Q: What does DFT (r2SCAN) give for interstitial Pd in periclase (magnesia) (in the lowest-lying minimum on its diffusion path) (remark: not checked against measurements)?
A: The lowest principal value of the elastic dipole tensor for q = +2, E$_{F}$ = E$_{VBM}$ (positive = expansive) is 13.3 eV, the intermediate principal value of the elastic dipole tensor (positive = expansive) for charge state +2, Fermi level at the VBM is 40.3 eV and the P$_{max}$(q = +2, E$_{F}$ = E$_{VBM}$), largest eigenvalue of the elastic dipole tensor (positive = expansion) is 44.0 eV.

Task: estimate the DFT (PBEsol) result for an isolated Co adatom on Al(111) with 25% Zn in the top layer (remark: the same calculation in r2SCAN+rVV10 missed its lab check on metal adatoms; a lower site may have been missed; the adatom is metastable, as it's lower once it enters or rearranges the surface; functionals disagree on its spin; the added element's arrangement is assumed).
Answer: adatom binding energy relative to the free atom (negative = bound) -4.301 eV

Q: What does DFT (r2SCAN) give for Co substitution for Ni at the (111) TB in MnP-type NiSi (solute on the Ni site 1.6 Å away from the interface plane, boundary area of 1.14 nm² per solute atom) (remark: not checked against measurements)?
A: The bulk-to-segregation-site energy difference for the solute, substitutional in bulk NiSi as reference (negative = exothermic segregation) is 0.41 eV.

Task: estimate the DFT (r2SCAN) result for an O atom (bonded to 2 In and 2 Ga; 2.91 Å from the defect) at an O vacancy holding two H (charge 0; as two H on metals; the missing O was bonded to 1 In and 2 Ga; nearest metals Ga at 1.9 Å, Ga at 2.0 Å, In at 2.5 Å, In at 3.1 Å and In at 3.3 Å) in amorphous indium gallium oxide with an atomic In:Ga ratio of 2:1 (remark: such values missed their lab check; a learned potential made the glass).
Answer: ¹⁷O quadrupole coupling C_Q (eQV_zz/h) 1.25 MHz and quadrupolar asymmetry 0.84

Task: estimate the PBEsol ΔSCF on r2SCAN+rVV10 geometries result for an O atom (bonded to C and Si) of intact adsorbed Si(OEt)4 on clean W(110) (adsorbed at an areal density of 0.88/nm²) (remark: not checked against measurements; partly dissociated, with a bond stretched by over 18%; at best metastable, as a reacted form is lower; the hole is probably overscreened in this small cell).
Answer: core-level O 1s binding-energy shift (relative to O bonded to C and Si in gaseous Si(OEt)4, after adding the adsorbate-free surface's work function) -0.40 eV

Q: What does r2SCAN on HSE06 geometries give for Sn on Hf's site next to Sr on Hf's site in monoclinic HfO2 (P21/c) (charge -1, spin 1/2, about C1 symmetry, nucleus: Hf with 7 O at 2.03 to 2.29 Å, 2.14 Å from the atom with the most spin) (remark: this charge is never the stable one)?
A: The spin density integrated over the atom's Voronoi cell is 0.000 electrons.

Task: estimate the r2SCAN+rVV10 result for a shorted capacitor of tetragonal (P4mm) BaTiO3 (001) between Pt(001) electrodes (17 cation planes thick, ending in BaO, fcc Pt strained to fit the film, abrupt single-domain model, with Sr in place of all the outermost cations at its top interface, polarized away from the top interface, planes counted from the interface that the polarization points away from) (remark: not checked against measurements).
Answer: out-of-plane polar cation–anion displacement in cation layer 7 0.14 angstrom, out-of-plane polar cation–anion displacement in cation layer 8 0.15 angstrom, out-of-plane polar cation–anion displacement in cation layer 9 0.14 angstrom, out-of-plane polar cation–anion displacement in cation layer 10 0.15 angstrom, out-of-plane polar cation–anion displacement in cation layer 11 0.14 angstrom and out-of-plane polar cation–anion displacement in cation layer 12 0.15 angstrom

Q: What does harmonic transition-state theory on rev-vdW-DF2 give for H abstraction from adsorbed Hacac, leaving acac* and H*, on the (110) surface of Co/Si-terminated CoSi$_{2}$ (Hacac: acetylacetone (enol), acac: acetylacetonate) (remark: this method missed its lab check on barriers)?
A: The log10 of the forward rate coefficient in s⁻¹ at 200 °C is 8.7, the log10 of the forward rate coefficient in s⁻¹ at 300 °C is 9.6, the log10 of the forward rate coefficient in s⁻¹ at 400 °C is 10.2, the log10(k$_{rev}$/s⁻¹) at 300 °C, per site at unit coverages is 4.9 and the log₁₀ of the surface reaction probability per collision from the gas phase at 300 °C is 0.0.

Q: What does optB88-vdW//rev-vdW-DF2 give for the splitting of surface-bound HCOOH into surface-bound COOH and H on the ruthenium (0001) surface already carrying 1.9 cyclopentadienyl ligands per square nanometer (cell cross-section 1.59 nm^2) (remark: the same calculation in rev-vdW-DF2 missed its lab check on clean surfaces' barriers; any barrier to entering the layer is left out)?
A: The E$_{TS}$ relative to the gas-phase reactant is -0.49 eV.

Q: What does harmonic transition-state theory on RPBE//rev-vdW-DF2 give for the reaction Rh(MeCp)(chd)* → Rh(cyclo[CH2CHCHCHCHCH])(MeCp)* + H* on Rh(100) (chd: 1,3-cyclohexadiene) (remark: an adsorbed state has a lower form, perhaps behind a barrier; a lower path, on which other bonds change too, may exist; the reactant is unbound in this method, so this means little)?
A: The log10 of the forward rate coefficient in s⁻¹ at 200 °C is 3.8, the log10 of the forward rate coefficient in s⁻¹ at 300 °C is 5.4 and the log10 of the forward rate coefficient in s⁻¹ at 400 °C is 6.4.

Task: estimate the rev-vdW-DF2 result for CH$_{3}$C(O)$_{2}$CHC(CH$_{3}$)O(ad) → acac(ad) + O(ad) on platinum (111) (acac: acetylacetonate) (remark: not checked against measurements).
Answer: reaction energy relative to isolated adsorbed species, without coadsorbate interactions -0.24 eV

Q: What does LAK on r2SCAN geometries give for an O atom (bonded to 2 In and 2 Zn; 2.75 Å from the defect) at interstitial H (charge -1; as H on metal; nearest metals In at 1.9 Å, In at 2.0 Å, Zn at 2.8 Å, In at 2.9 Å and Zn at 3.1 Å) in amorphous indium zinc oxide with an atomic In:Zn ratio of 1:2 (remark: such values missed their lab check; a learned potential made the glass; usually not the lowest form at this charge)?
A: The ¹⁷O quadrupole coupling C_Q (eQV_zz/h) is -2.74 MHz.

Task: estimate the HSE06 on r2SCAN geometries result for an O atom (neighbours Ga at 1.82 Å (which has 3 O), Zn at 1.92 Å (4 O), Zn at 1.96 Å (4 O); 3.21 Å from the defect) at an O vacancy holding one H (charge 0; as H on metal; the missing O was bonded to 1 Ga and 2 Zn; nearest metals Zn at 1.6 Å, Ga at 1.9 Å, Zn at 1.9 Å, Zn at 3.1 Å and Zn at 3.5 Å) in amorphous gallium zinc oxide with an atomic Ga:Zn ratio of 1:5 (remark: not checked against measurements; a learned potential made the glass; it may ionize in a larger cell; this form is never the stable one in HSE06).
Answer: ¹⁷O Fermi contact term -49.2 MHz, principal value of A(¹⁷O) with the smallest magnitude -35.9 MHz, principal value of A(¹⁷O) with the second-largest magnitude -36.5 MHz and oxygen-17 principal hyperfine parameter A of largest magnitude -75.3 MHz

Task: estimate the PBEsol (partly with r2SCAN force constants) + T-matrix result for Ni substituting for In in ZB indium(III) phosphide (net charge: -1, number of unpaired electrons: 2) (remark: not checked against measurements; the defect's scattering is probably a little low; a charged defect's resonance can depend on the cell's size; leaves out scattering by the defect's spin or reorientation; from a small supercell, whose images affect the defect strongly; sensitive to a small gap between the defect's levels).
Answer: lowest resonant phonon-scattering frequency, sharp or broad, from the scattering phase shifts 1.1 THz

Task: estimate the PBE0-D3(BJ)//ωB97X-D3(BJ) result for the reactant complex of the gas-phase oxidative addition Ru(cod)(CO)2 + SiH2Cl2 → Ru(SiH2Cl)(cod)Cl(CO)2 (singlet; cod: 1,5-cyclooctadiene) (remark: not checked against measurements).
Answer: ΔH(298 K) relative to separated reactants -31.4 kJ mol⁻¹

Q: What does PBE0-D3(BJ)//ωB97X-D3(BJ) give for gaseous Ag(dmae) (name: (2-dimethylaminoethoxo)silver) (remark: not checked against measurements; the ion is at best metastable)?
A: The adiabatic ionisation energy is 7.08 eV.

Task: estimate the PBE0-D4//rev-vdW-DF2 result for solid Er(C2H12B2N)3(thf) (C2H12B2N has SMILES [BH3-][N+]([BH3-])(C)C) (molecular crystal, space group Pca21, 8 formula units per primitive cell, an ordered model of a disordered crystal) (remark: the same calculation in rev-vdW-DF2 missed its lab check on differences between like compounds).
Answer: static sublimation energy without vibrational contributions 114.6 kJ mol⁻¹, latent heat of sublimation at 298 K, estimated by subtracting 2RT from the static energy 109.6 kJ mol⁻¹ and D4 dispersion contribution to the static sublimation energy 121.3 kJ mol⁻¹

Task: estimate the DFT (r2SCAN) result for tetragonal (P42/nmc) ZrO2 with Ce on 6.25% of the cation sites (clamped to the polar phase's (001) plane at +2% biaxial strain, in its own lowest orientation, one quasi-random Zr30Ce2O64 cell) (remark: the same calculation in r2SCAN+rVV10 missed its lab check; the tetragonal cell is distorted, and is tetragonal only on average).
Answer: ΔE relative to the polar Pca2_1 film -22.5 meV per formula unit

Q: What does r2SCAN with a full core hole give for an O atom (neighbours Zn at 1.90 Å (which has 4 O), Zn at 2.02 Å (4 O), In at 2.11 Å (6 O), In at 2.20 Å (6 O)) in amorphous phase of In-Ga-Zn-O with 1:1:2 cation stoichiometry (quenched sample no. 7, free of defects, convolved with a 1 eV broadening function, energies calibrated on the observed peak of ZnO) (remark: not checked against measurements; a learned potential made the glass)?
A: The O K-edge XANES peak height (absolute cross section, peak 1 of 2) is 0.95 Mb and the X-ray absorption cross-section σ at the 2nd of 2 O K-edge peaks is 1.03 Mb.

Q: What does hybrid DFT (HSE06) give for Rh substituting for Ga in monoclinic gallia (Ga site with O coordination number 6 and average bond distance 2.00 Å, supercell moment 2 μB for charge +2, 1 μB for charge +1) (remark: the host also self-traps holes; such energies were too low in their lab check)?
A: The vertical optical ionization energy, hole to the valence band, initial charge state +2 is 1.05 eV.

Task: estimate the rev-vdW-DF2 result for the band of the symmetric Ir-N stretch of N bonded to two C and two Ir (mixed with the skeletal bend at Si bonded to three C and Ir; one mode per cell) at the reacting site before the step SiMe3* → SiMe2* + Me* (earlier: SiMe3(NMe2) dissociates at its bond to NMe2) on clean Ir(111) (supercell cross-section 1.0 nm²).
Answer: average length of the stretching bonds 2.141 angstrom

Task: estimate the r2SCAN with semicore states result for a Zn atom (bonded to 4 O at 1.90 to 2.01 Å) in amorphous gallium zinc oxide with an atomic Ga:Zn ratio of 1:1 (quenched structure 3, no defects) (remark: such values missed their lab check; a learned potential made the glass).
Answer: C_Q(⁶⁷Zn) 19.5 MHz

Task: estimate the hybrid DFT (HSE06) result for oxygen interstitial (O_i) in amorphous Ga-Zn oxide with Ga:Zn = 1:2 (remark: a learned potential made the glass; not checked against measurements; it may sooner change its charge at most sites; a lower hop is often missed).
Answer: standard deviation over sites of the lowest single-hop barrier (charge 0, the O-O bond passes to another pair of O) 0.35 eV

Q: What does r2SCAN+rVV10 give for the band of the rock of CH3 bonded to N (mixed with the antisymmetric deformation of CH3 bonded to N; the highest in wavenumber of 3 such; one mode per cell) at the reacting site after the step N-H* + Mo(NtBu)2(NMe2)2 → N-Mo(NtBu)2(NMe2)* + HNMe2 on β-Si$_{3}$N$_{4}$(0001) (NH$_{2}$: 6.0 nm⁻², NH: 6.0 nm⁻²) (supercell cross-section 1.5 nm²) (remark: not checked against measurements; the product may have lower forms)?
A: The infrared band strength per cell for out-of-plane polarisation is 1.0 km/mol.

Task: estimate the rev-vdW-DF2 result for the decomposition of surface-bound CH$_{3}$C(O)CHC(CH$_{2}$)O to surface-bound CH$_{3}$C(O)CHCCH$_{2}$ and O on Si-terminated IrSi(011) (b < a < c) bearing an Si precoverage of 15.3 per nm² (cell cross-section 1.57 nm^2) (remark: this method missed its lab check on clean surfaces' barriers; the surface itself rearranges; an adsorbed state may be short-lived; the barrier may be too high, as the path starts above the reactants' lowest state; the layer is metastable).
Answer: reaction barrier measured from the adsorbed reactant 1.11 eV

Q: What does r2SCAN+rVV10 give for charge-compensated Mg-doped tetragonal Hf$_{0.5}$Zr$_{0.5}$O$_{2}$ (P42/nmc) with Mg on 6.25% of cation sites and vacancies on 3.12% of O sites (ε$_{xx}$ = ε$_{yy}$ = -2% referred to the polar phase's (001) plane, this phase's own lowest-energy orientation, one SQS realization, Hf$_{15}$Zr$_{15}$Mg$_{2}$O$_{62}$) (remark: this method missed its lab check)?
A: The ΔE relative to the polar Pca2_1 film is -8.6 meV per formula unit.

Q: What does r2SCAN molecular dynamics give for one impact of a neutral 5 eV H atom on isolated h-BN monolayer (incident along the normal, on a line that passes 0.71 Å from B at the top and 0.73 Å from N at the top, slab at 0 K) (remark: one trajectory, not a mean)?
A: The maximum depth d$_{max}$ of H below the topmost host atom (negative above it) is -0.63 angstrom, the closest approach d$_{min}$ of the incident particle to any B atom is 0.95 angstrom, the closest approach d$_{min}$ of the incident particle to any N atom is 1.00 angstrom, the maximum recoil energy of any B target atom is 0.50 eV and the maximum recoil energy of any N target atom is 0.38 eV.

Task: estimate the harmonic transition-state theory on r2SCAN+rVV10//rev-vdW-DF2 result for H$_{2}$O(ad) → OH(ad) + H(ad) on Mo(110) with toluene precoverage 1.1 nm⁻² (cell cross-section 1.75 nm^2) (remark: the same calculation in rev-vdW-DF2 missed its lab check on clean surfaces' barriers).
Answer: log10 of the forward rate coefficient in s⁻¹ at 200 °C 9.9, log10 of the forward rate coefficient in s⁻¹ at 300 °C 10.3, log10 of the forward rate coefficient in s⁻¹ at 400 °C 10.6 and log10(k$_{rev}$/s⁻¹) at 300 °C, per site at unit coverages -3.3

Task: estimate the PBEsol on HSE06 geometries result for the N–Sc complex (N$_{\mathrm{i}}$–Sc$_{\mathrm{Ga}}$) in wurtzite gallium(III) nitride (P6$_{3}$mc) (charge +1, spin 1, about Cs symmetry, nucleus: Sc with 6 N at 2.03 to 2.64 Å, part of the defect, 2.12 Å from the atom with the most spin) (remark: transition-metal guests' couplings missed their lab check).
Answer: isotropic ⁴⁵Sc hyperfine coupling constant A$_{iso}$ 25.2 MHz and axial ⁴⁵Sc HFC parameter b (A$_{∥}$ = A$_{iso}$ + 2b) 3.03 MHz

Q: What does HSE06 ΔSCF on r2SCAN+rVV10 geometries give for a C atom (in C7H6O; bonded to H and 2 C; one of 5 alike) of reacted benzaldehyde (turned into C8H9O (with CH3 from the slab, on Si)) on amorphous SiO$_{2}$ with surface densities of 2.1 OSi(CH3)3 and 2.1 OH per nm² (adsorbed at an areal density of 0.69/nm²) (remark: not checked against measurements; one small patch, and a learned potential made the glass; the surface is metastable, as it has a lower form; other products may be lower)?
A: The core-level C 1s binding-energy shift (relative to C bonded to H and 2 C in gaseous benzaldehyde, a mean over 5 such atoms) is -1.47 eV.

Task: estimate the RPBE result for the W–C complex (W$_{\mathrm{Mo}}$–C$_{\mathrm{S}}$) in molybdenite (molybdenum(IV) sulfide) (P6$_{3}$/mmc) (2H phase, experimental lattice parameters, 0 charge state, Cs symmetry).
Answer: C-W bond distance at the defect site 2.027 angstrom

Task: estimate the ωB97X-D3(BJ) result for the transition state of the gas-phase oxygen transfer Ru(CH3)Cp(CO) + N2O → RuO(CH3)Cp(CO) + N2 (singlet path) (remark: spin-contaminated).
Answer: length of the breaking N–O bond 1.30 angstrom, N-O Mayer bond order (breaking bond) 1.09, forming Ru–O bond length 2.02 angstrom and forming-bond Ru-O Mayer BO 0.54